DFT results

## gaseous WOCl4(py)⁺, doublet, cation of: tetrachlorooxo(pyridine)tungsten
ωB97X-D3(BJ) results
O Hirshfeld spin population: 0.00
lowest Hirshfeld spin population (Nα − Nβ) on one Cl atom: 0.00
maximum Hirshfeld Nα − Nβ on one Cl atom: 0.61
Hirshfeld spin density on the pyridine ligand: 0.00